Simulation summary

Calculations on interstitial sulfur at an asymmetric 70° grain boundary in hexagonal close-packed ruthenium, boundary planes (10 -6 -4 1)/(8 -6 -2 -9) (76 sites prescreened with a machine-learned potential, this one at rank 2 from the most stable, 0.99 solute atoms per square nanometre) with RPBE (remark: not checked against measurements; the solute changed the boundary's structure) yield a binding energy relative to the solute's most stable bulk Ru site, negative when bound of -2.57 eV.
With RPBE on r2SCAN geometries, we obtain for an Na atom dissolved interstitially in amorphous WN (geometry-optimized from the largest cavities, site average) (remark: the same calculation in r2SCAN missed its lab check; a learned potential made the glass; other atoms move most in some hops; single hops understate the barrier to diffusion) a single-hop diffusion barrier, easiest hop of 2.39 eV and a saddle-point solution energy of the lowest-barrier hop vs. bulk Na of 2.47 eV.
With r2SCAN meta-GGA, we obtain for a Ga atom (neighbours O at 1.86, 1.97, 1.99 and 1.99 Å; H at 1.62 Å; nearest metal Ga at 2.69 Å; 1.62 Å from the defect) at an O vacancy holding one H (charge -1; as H on metal; the missing O was bonded to 3 Ga; nearest metals Ga at 1.8 Å, Ga at 2.4 Å, Ga at 2.5 Å, Ga at 2.6 Å and Zn at 3.0 Å) in amorphous gallium zinc oxide with an atomic Ga:Zn ratio of 2:1 (remark: not checked against measurements; a learned potential made the glass; metals trap two of the electrons, and in HSE06 such forms are almost never as stable as charge +1; without the cell's charged background, about 0.2 eV higher per unit of positive charge; with the core hole its sign may differ) an initial-state contribution to the Ga 1s binding energy shift from the average over Ga atoms in the defect-free film of -0.60 eV and an initial-state ΔBE(Ga 1s) vs. the same atom without the defect of -0.17 eV.
With harmonic transition-state theory on RPBE//rev-vdW-DF2, we obtain for the reaction Si(CH3)(OC(CH3)(CHC(CH3)(O)))* → SiOC(CH3)(CHC(CH3)(O))* + CH3* on Ir(111) a log10 of the forward rate coefficient in s⁻¹ at 200 °C of -0.2, a log10 of the forward rate coefficient in s⁻¹ at 300 °C of 2.0, a log10 of the forward rate coefficient in s⁻¹ at 400 °C of 3.6 and a log10 of the reverse rate constant in s⁻¹ at 300 °C, per site at unit coverages of 9.2.
With RPBE-D3//r2SCAN+rVV10, we obtain for SiMeCl3 adsorbed on Si(100)-(2×1), with one OH and one H on each dimer, and every OH on the same side of the row (coverage 0.85 per nm², intact) (remark: not checked against measurements; the clean slab may have lower forms) an E_slab+ads − E_slab − E_ads,free of -0.43 eV.
With r2SCAN-D4//ωB97X-D3(BJ), we obtain for the gas-phase dissociation WO2(OiPr)2 → WO(OiPr)2 + O (remark: not checked against measurements) a bond dissociation energy at 0 K of 7.32 eV.
Calculations on the gas-phase dissociative electron attachment e⁻ + Rh(dmae) → Rh + dmae⁻ (dmae: 2-dimethylaminoethoxo) with ωB97M-V//ωB97X-D3(BJ) (remark: not checked against measurements; a ground state's spin is unsure; spin-contaminated; an atom's spin-orbit lowering may be too small) yield a thermochemical onset at 0 K of 1.67 eV.
Calculations on the reaction O-H* + (O)2TaCl3* → (O)3TaCl2* + HCl (later ligand exchange; following O-H* + TaCl5 → O-TaCl4* + HCl and then O-H* + O-TaCl4* → (O)2TaCl3* + HCl; the grafted Ta is bonded to two O of the surface) on non-crystalline SiO2 with 4.1 surface OH per nm² (1.45 nm² surface cell) with r2SCAN+rVV10 (remark: this method missed its lab check on barriers; may be largely strain; one patch of a glass that a learned potential made) yield a barrier height of 1.13 eV and an energy barrier of the reverse surface reaction, from adsorbed products of 0.48 eV.
With a collision-limit estimate on ωB97M(2)//PBE0-D3(BJ), we obtain for the gas-phase reaction AsFCl2 → AsCl2 + F (remark: not checked against measurements) a log10 of the upper-bound first-order rate constant (s⁻¹) in the high-pressure limit at 200 °C of -31.7, a log10 of the upper-bound first-order rate constant (s⁻¹) in the high-pressure limit at 300 °C of -23.2 and a log10 of the upper-bound first-order rate constant (s⁻¹) in the high-pressure limit at 400 °C of -17.3.
Calculations on the reaction Si-H + HCl → Si-Cl + H2 of one molecule with one Si-H bond in hydrogenated amorphous silicon carbonitride (SiCN:H) with 39% H (modelled as Si36N22C28H54) (mean over 3 typical bonds) with r2SCAN on r2SCAN+rVV10 geometries (remark: the same calculation in r2SCAN+rVV10 missed its lab check on reaction energies; the glass is a bond-switching model) yield a reaction energy (relative to the gas-phase molecule and pristine glass, by-product in the gas phase, negative if exothermic) of -0.81 eV.
With r2SCAN+rVV10, we obtain for the reaction SiH2Cl2(g) → SiHCl2* + H* (dissociative adsorption) at the two atoms of one dimer (bare Si and bare Si) on clean Si(001)-(2×1) with one subsurface As atom just below the reaction site (2.36 nm² surface cell) a product-state bond length of the newly formed Si–Si bond of 2.33 Å and a r(H-Si), bond formed, in the product geometry of 1.49 Å.
With r2SCAN meta-GGA, we obtain for an O atom (bonded to 1 In, 1 Ga and 2 Zn; 3.14 Å from the defect) at an O vacancy (charge 0; the missing O was bonded to 1 Ga and 2 Zn; nearest metals Zn at 1.5 Å, Ga at 1.7 Å, Zn at 1.9 Å, Zn at 3.2 Å and Zn at 3.5 Å) in InGaZnO4 (amorphous, quench rate = 3 K/ps) (remark: such values missed their lab check; a learned potential made the glass) a ¹⁷O NMR quadrupolar coupling parameter C_Q of -3.16 MHz and an electric field gradient asymmetry parameter of 0.23.
With ωB97M-V//ωB97X-D3(BJ), we obtain for the gas-phase oxidative addition Rh(CH2CHCH2)(CO)2 + H2 → RhH2(CH2CHCH2)(CO)2 (remark: this method missed its lab check on transition metals' reaction enthalpies; a species has a lower, rearranged form) a heat of reaction ΔH at 298 K of 27.3 kJ mol⁻¹, a Gibbs free energy of reaction at 100 °C and 1 bar of 71.2 kJ mol⁻¹, a Gibbs free energy of reaction at 200 °C and 1 bar of 83.2 kJ mol⁻¹, a Gibbs free energy of reaction at 300 °C and 1 bar of 95.3 kJ mol⁻¹ and a Gibbs free energy of reaction at 400 °C and 1 bar of 107.5 kJ mol⁻¹.
Calculations on the H_i–H_i complex in zincite (zinc oxide) (charge 0, C3v symmetry, local vibrational mode: the 3rd highest of 3, mainly a rattling of the whole H2 molecule) with HSE06 at r2SCAN's lattice yield a harmonic vibrational frequency of 727 1/cm.
With ωB97M-V//ωB97X-D3(BJ), we obtain for cleavage of the C2H3–F bond in gas-phase C2H3F (parent molecule: fluoroethylene) (remark: not checked against measurements) a bond dissociation energy at 0 K of 5.36 eV.
Calculations on ZrO2 in the monoclinic P21/c structure, Al content 6.25% of cation sites, oxygen-vacancy content 1.56% compensating and 1.56% uncompensated, per oxygen site (σ = 0, single SQS configuration, Zr30Al2O62) with HSE06 hybrid DFT (remark: not checked against measurements) yield a calculated band gap (counting any defect levels) of 1.89 eV.
Calculations on the reaction Ru(tmm)(CO)3 → Ru(tmm)(CO)2* + CO* (Ru(tmm)(CO)3 = tricarbonyl(trimethylenemethane)ruthenium) at a full inhibitor layer of benzenethiol (bound by PhSH → C6H5S* + ½ H2; 5.4 per nm²) on pristine Cu(111) (1.48 nm² supercell) with optB88-vdW//r2SCAN+rVV10 (remark: not checked against measurements; a surface atom is drawn up, over an unknown barrier; from a constrained structure, not a true saddle) yield a saddle-point energy relative to the isolated reactants of 2.21 eV, an ETS − EIS, with the adsorbed state as initial state (IS) of 2.76 eV and an inhibitor-induced shift in transition-state energy (inhibited minus uninhibited surface, each at its best site) of 2.25 eV.
Calculations on atomic N overlayer on the Co-Si co-terminated (110) face of CoSi2 (surface cell area 1.21 nm²) with r2SCAN+rVV10//rev-vdW-DF2 (remark: not checked against measurements; the surface itself rearranges; may be far too high, as forms that rebuild the surface were set aside) yield an integral formation energy per adsorbate at 14.0 nm⁻², referred to gaseous N2 of -0.69 eV.
Calculations on Al-substituted Pbca HfO2 (antipolar orthorhombic), Al/(all cations) = 6.25%, compensating O vacancy site fraction = 1.56% (on a (111) polar-phase template at -2% epitaxial strain, in its own energetically favored orientation, one Hf30Al2O63 quasirandom configuration) with HSE06 on r2SCAN+rVV10 geometries (remark: not checked against measurements; the polar phase is strongly distorted) yield a highest occupied energy level vs. that of the ferroelectric Pca2_1 film, aligned on the anions of 0.08 eV and a conduction band minimum relative to that of the polar Pca21 film (aligned at the anions) of -0.35 eV.
With HSE06 + Boltzmann transport with a constant mean free path, we obtain for Y6Pt13Ga4 (space group #229) (geometry optimized at the r²SCAN level) (remark: not checked against measurements) a transverse Lorentz-force magnetoresistance Δρ/ρ (mean over three axes, B × MFP = 100 T nm) of 2.5 %, a transverse Lorentz-force magnetoresistance Δρ/ρ (mean over three axes, B × MFP = 1000 T nm) of 55 %, an ordinary (orbital) longitudinal magnetoresistance averaged over three axes at a field–mean-free-path product of 100 T nm of 1.0 % and an ordinary (orbital) longitudinal magnetoresistance averaged over three axes at a field–mean-free-path product of 1000 T nm of 24 %.
Calculations on ZrCp(NMe2)3 adsorbed on bare C54-TiSi2(001) (molecular adsorption, coverage 0.64 nm⁻²) with r2SCAN+rVV10 (remark: the thin slab distorts; the surface is metastable, as it has a lower form; at best metastable, as a reacted form is lower in r2SCAN+rVV10) yield a Q_Bader(adsorbate), net of -0.39 e and a ΔΦ_ads of -0.84 eV.
Calculations on the V_Si–F_C complex in 4H-silicon carbide (space group #186) (hexagonal (h) Si site and quasicubic (k) C site, spin moment 1 μB (q = -2) and 0 μB (q = -3), metastable at q = -3) with HSE06 hybrid DFT yield an ε(2-/3-) − Ev of 2.86 eV and an Ec − ε(2-/3-) of 0.28 eV.
Calculations on Pb segregated at the Σ9 (221)[1-10] symmetric tilt grain boundary in fcc Al (substitutional at the most open Al site, one solute per 0.96 nm²) with r2SCAN meta-GGA (remark: this method missed its lab check) yield a segregation energy from substitutional solution in bulk aluminum (negative when the solute is bound) of -0.76 eV.
With HSE06 ΔSCF on r2SCAN geometries, we obtain for an O atom (neighbours Ga at 1.83 Å (which has 5 O), In at 2.09 Å (5 O), In at 2.10 Å (5 O); 3.17 Å from the defect) at an O vacancy holding one H (charge +1; as H on metal; the missing O was bonded to 4 In; nearest metals In at 2.0 Å, In at 2.3 Å, In at 2.4 Å, In at 2.4 Å and In at 3.4 Å) in amorphous In-Ga-Zn oxide (In:Ga:Zn = 3:1:2) (remark: not checked against measurements; a learned potential made the glass; the structure isn't a minimum in HSE06; includes a lasting rearrangement of the glass; without the cell's charged background, about 0.2 eV higher per unit of positive charge) an O 1s core-level shift (CLS) from the mean O binding energy in the pristine film of -0.18 eV.